## tetragonal CuCr2O4 in I41/amd, no. 141, start: r²SCAN+U
DFT (r2SCAN+U) results
band gap of the r2SCAN+U starting point for G0W0: 0.79 eV

## ZnFeF4 in Cmmm, no. 65, start: r²SCAN+U
DFT (r2SCAN+U) results
band gap of the r2SCAN+U starting point for G0W0: 1.64 eV

## spinel CoFe2O4 in Fd-3m, start: r²SCAN+U
DFT (r2SCAN+U) results
band gap of the r2SCAN+U starting point for G0W0: 0.83 eV